| Compound | Symmetry | Theory | Result |
|---|---|---|---|
| Mg1 Ni1 Ti1 Zn1 | No. 216 | r2SCAN | avg. Bader vol. (Mg) 5.3 Å^3; avg. Bader vol. (Ti) 11.5 Å^3; avg. Bader vol. (Ni) 21.2 Å^3; avg. Bader vol. (Zn) 19.7 Å^3 |
| Co5 Hf1 Sc4 | No. 123 | r2SCAN | 450 nm reflectance 50 %; 550 nm reflectance 46 %; 633 nm reflectance 43 %; 650 nm reflectance 43 % |
| BaAg2Sb2 | P4/nmm | r2SCAN+rVV10 | bare conduction-electron plasma energy E$_{p}$ 4.19 eV; unscreened plasma energy (minimum over polarisation directions) 2.09 eV; lowest plasmon energy ħω_pl 1.69 eV; transparency bandwidth above the plasmon resonance 0.00 eV; fraction of incident sunlight absorbed by an opaque specimen 51 %; visible light transmittance of a 10 nm film 33 % |
| C$_{7}$H$_{4}$Ag$_{2}$O$_{6}$S | No. 15 | r2SCAN+rVV10 shifted to the HSE06 gap | RI (long-wavelength limit) 1.88; clamped-ion dielectric permittivity ε(∞) 3.55; refractive index at 589 nm 1.93; optical birefringence (λ → ∞) 0.192; birefringence Δn at 589 nm 0.222; Abbe number V$_{d}$ 24 |